We ran PBE+D4 on a 2D slab of indium monoselenide (two stacked monolayers, same orientation, selenium over hollow sites) and found that its EA is 4.6 eV.
When monoclinic TaNb$_3$BiAsP$_2$ (Pm, no. 6) (superlattice with a 2 + 2 repeat) is calculated with PET-OMAD-S (machine-learned potential), the E$_{form}$ is -0.6 eV per atom.
When trigonal CuGeO$_2$ (P3m1, no. 156) is calculated with MACE-MPA-0 (machine-learned potential), the E$_{form}$ is -0.8 eV per atom.
We ran r2SCAN on fcc palladium (remark: doubtful) and found that its electronic density of states near the Fermi level (within about 0.4 eV) is 1.549 states/eV per atom.
When a 2D slab of boron phosphide (bilayer, one layer rotated by 180°, B directly above B) is calculated with HSE06, the ionization potential is 5.5 eV.
We ran HSE06 on a 2D slab of indium monosulfide (two monolayers stacked with a 180° twist, sulfur above indium) and found that its calculated direct band gap is 2.287 eV.
We ran r2SCAN on rhombohedral ordered In$_{0.5}$Al$_{0.5}$P$_{0.25}$As$_{0.75}$ (R3m, no. 160) and found that its calculated energy band gap is 1.0 eV.
We ran LDA on trigonal Zr$_3$Nb$_3$Hg$_2$ (P321, no. 150) (superlattice with a 3 + 3 repeat) (remark: doubtful: it includes the strain energy of another functional's geometry) and found that its E$_{form}$ is -0.3 eV per atom.
We ran PBEsol on Mn2AsP (Pmc21) (3 + 3 superlattice) and found that its average volume per atom is 12 Å^3/atom.
When monoclinic MgSiS$_3$ (Cc, no. 9) is calculated with PBEsol, the density ρ is 2.227 g/cm^3, the avg. NN distance r$_{NN}$ is 2.160 Å, the lattice constant a is 6.236 Å, the lattice parameter b is 11.78 Å, the c-axis lattice parameter is 6.070 Å and the lattice angle β of the conventional cell is 96.46 °.
When monoclinic ordered In$_{0.5}$Al$_{0.25}$Ga$_{0.25}$P$_{0.5}$As$_{0.5}$ (Pm, no. 6) (superlattice with a 3 + 3 repeat) is calculated with LDA, the effective mass of electrons is 0.06 m0.
We ran optB88-vdW on monoclinic PtPdTe$_2$SeS (Pm, no. 6) (superlattice with a 1 + 1 repeat) and found that its average volume per atom is 23 Å^3/atom.
When a 2D slab of ordered In$_{0.5}$Ga$_{0.5}$S$_{0.5}$Se$_{0.5}$ (bilayer, parallel stacking, Se over S) is calculated with PBE+D3(BJ), the calculated direct band gap is 1.422 eV.
When tetragonal SrNaInHg (P4/nmm, no. 129) (superlattice with a 1 + 1 repeat) is calculated with revPBE+D3(BJ), the electronic density of states near the Fermi level (within about 0.4 eV) is 0.630 states/eV per atom.
When trigonal Hf$_2$TiCrN$_4$ (P-3m1, no. 164) (superlattice with a 1 + 1 repeat) is calculated with PET-OMat-S (machine-learned potential), the E$_{form}$ is -1.2 eV per atom.
We ran r2SCAN on orthorhombic ordered ZrMo$_{0.5}$W$_{0.5}$Ge$_2$Si$_2$ (Pmm2, no. 25) (superlattice with a 1 + 1 repeat) and found that its E$_{form}$ is -0.2 eV per atom.